mBEEF predicts that the (110) surface of HfPdNi (space group I4mm) (6.9 Å film) has a work function of 4.32 eV.
HISS predicts that Sn incorporated on the Ge sublattice in BaMgAgGe2 (barium magnesium silver germanide) (space group I-4m2) (1 in 10) has a density of states within about 0.4 eV of the Fermi level of 0.234 states/eV per atom.
r2SCAN+rVV10 gives the (100) face of Au2Cu2SnBi intermetallic (space group I4mm) (8.4 Å film) a work function of 4.50 eV.
hybrid DFT (HSE06) gives a neutral W monovacancy in VW2B2 (vanadium tungsten boride) (space group P4/mbm) (30-atom cell) a density of states within about 0.4 eV of the Fermi level of 0.301 states/eV per atom.
DFT (PBEsol) gives the (101) face of Mg4SnSb (magnesium tin antimonide) (space group P4/mmm) (15.7 Å film) a work function of 2.96 eV.
DFT (LDA) predicts that A15 Cr3Ge has a density of states within about 0.4 eV of the Fermi level of 0.744 states/eV per atom.
DFT (PBEsol) gives the (100) face of Nb6VPt intermetallic (space group I4/mmm) (4.6 Å film) a work function of 4.38 eV.
hybrid DFT (HSE06) predicts that MgZr3N4 (space group I4/mmm) has a density of states within about 0.4 eV of the Fermi level of 0.182 states/eV per atom.
hybrid DFT (HSE06) gives the (110) surface of Ca2Ge3O8 (space group C2/m) (5.1 Å film) a surface energy of 0.80 J/m².
LAK predicts that a neutral P monovacancy (site 1 of 4) in Al3NP2 (space group P3m1) (48-atom cell) (remark: doubtful) has a net spin moment of the cell of 0.498 μB and a largest spin moment on one atom of 0.029 μB.
hybrid DFT (HSE06) gives the Zn4SSe3 (010) surface (space group Cm) (9.8 Å film) a mean distance to the nearest neighbour of 2.369 Å, a distance between the film's outermost nuclei of 8.366 Å and a shortest distance between two atoms of 2.269 Å.
DFT (PBEsol) predicts that the (001) face of TiMoSi (titanium molybdenum silicide) (space group Pnma) (4.0 Å film) has a surface energy of 2.64 J/m².
DFT (LDA) gives the (11-20) surface of La2CoSi (space group R3m) (8.1 Å film) an electron affinity of 3.21 eV.
hybrid DFT (HSE06) gives the (101) surface of RhNi2Zn3 (space group P4/mmm) (11.0 Å film) (remark: doubtful: it includes the strain energy of another functional's geometry) a surface energy of 2.04 J/m².
DFT (r2SCAN) predicts that the (100) face of Ni2AgSn intermetallic (space group Ama2) (8.8 Å film) has a work function of 4.65 eV.
DFT (PBEsol) gives a neutral Ga monovacancy in CsGaSe2 (cesium gallium selenide) (space group C2/c) (32-atom cell) a net spin moment of the cell of 1 μB and a largest spin moment on one atom of 0.264 μB.